Ru (ruthenium metal) (space group P6_3/mmc, No. 194), in shear on (11-22) along [-1-123], other stresses relaxed by r2SCAN (remark: past the first instability in r2SCAN) => true (Cauchy) shear stress when sheared by 10.5% 21.3 GPa, true (Cauchy) shear stress when sheared by 12.2% 23.3 GPa, true (Cauchy) shear stress when sheared by 14% 24.6 GPa, true (Cauchy) shear stress when sheared by 15.1% 24.8 GPa, true (Cauchy) shear stress when sheared by 16.3% 24.7 GPa, true (Cauchy) shear stress when sheared by 17.5% 23.8 GPa
TiSi2 (space group Cmcm), C49 structure, axes a < c < b, in shear on (010) along [100], other stresses relaxed by PBEsol (remark: past the first instability in r2SCAN) => true (Cauchy) shear stress when sheared by 21% 17.1 GPa, true (Cauchy) shear stress when sheared by 22.8% 17.3 GPa, true (Cauchy) shear stress when sheared by 23.6% 17.1 GPa, true (Cauchy) shear stress when sheared by 24.5% 15.8 GPa
TiAl (titanium aluminide) (space group P4/mmm, No. 123), L10 structure, in shear on (111) along [11-2], other stresses relaxed by PBEsol (remark: past the first instability in r2SCAN) => true (Cauchy) shear stress when sheared by 14% 4.75 GPa, true (Cauchy) shear stress when sheared by 17.5% 5.40 GPa, true (Cauchy) shear stress when sheared by 21% 5.71 GPa, true (Cauchy) shear stress when sheared by 24.5% 5.52 GPa
NiAl (nickel monoaluminide) (space group Pm-3m, No. 221), in shear on (110) along [1-10], other stresses relaxed by r2SCAN => true (Cauchy) shear stress when sheared by 21% 6.57 GPa, true (Cauchy) shear stress when sheared by 24.5% 7.55 GPa, true (Cauchy) shear stress when sheared by 28% 8.49 GPa, true (Cauchy) shear stress when sheared by 31.5% 9.70 GPa, true (Cauchy) shear stress when sheared by 35% 11.3 GPa, true (Cauchy) shear stress when sheared by 38.5% 13.5 GPa
Co (space group P63/mmc), in shear on (10-10) along [-12-10], other stresses relaxed by RPBE => true (Cauchy) shear stress when sheared by 14% 5.80 GPa
BaTiO3 (BTO) (space group P4mm, No. 99), tetragonal perovskite structure, in shear on (011) along [100], other stresses relaxed by PBEsol (remark: in r2SCAN the structure is unstable, or nearly so, even before it's strained) => true (Cauchy) shear stress when sheared by 1.4% 1.26 GPa
BN (boron nitride) (space group P6_3mc, No. 186), wurtzite structure, in shear on (0001) along [2-1-10], other stresses relaxed by r2SCAN => true (Cauchy) shear stress when sheared by 1.4% 4.89 GPa, true (Cauchy) shear stress when sheared by 3.5% 12.2 GPa, true (Cauchy) shear stress when sheared by 7% 24.1 GPa, true (Cauchy) shear stress when sheared by 10.5% 35.4 GPa, true (Cauchy) shear stress when sheared by 14% 45.9 GPa, true (Cauchy) shear stress when sheared by 17.5% 55.2 GPa
CdTe (cadmium telluride) (space group F-43m, No. 216), in shear on (110) along [001], other stresses relaxed by RPBE => true (Cauchy) shear stress when sheared by 31.5% 1.03 GPa
InP (indium(III) phosphide) (space group F-43m, No. 216), ordered alloy with Bi substituting for 1 of 8 P atoms, neutral In8P7Bi cell of symmetry F-43m, in shear on (111) along [11-2], other stresses relaxed by r2SCAN => true (Cauchy) shear stress when sheared by 21% 3.27 GPa, true (Cauchy) shear stress when sheared by 22.8% 3.36 GPa, true (Cauchy) shear stress when sheared by 24.5% 3.43 GPa, true (Cauchy) shear stress when sheared by 26.2% 3.47 GPa, true (Cauchy) shear stress when sheared by 28% 3.42 GPa, true (Cauchy) shear stress when sheared by 31.5% 3.34 GPa